| Formula | Symmetry | Functional | Elastic constant (C44) [GPa] | Elastic constant (C55) [GPa] | Elastic constant (C66) [GPa] | Elastic constant (C15) [GPa] | Elastic constant (C25) [GPa] | Elastic constant (C35) [GPa] |
|---|---|---|---|---|---|---|---|---|
| monoclinic Ba₆TeSe₃S₂ | C2/m, monoclinic | r2SCAN+rVV10 | 39.2 | 19.6 | 17.1 | 10.2 | -5.5 | -4.8 |